| Formula | Symmetry | Functional | Incompressibility [GPa] |
|---|---|---|---|
| Sn2Al5 | C2/m | PET-OMAD-S (machine-learned potential) | 55 |
| SnLi2Br6 | P-31m | r2SCAN+D3(BJ) | 15 |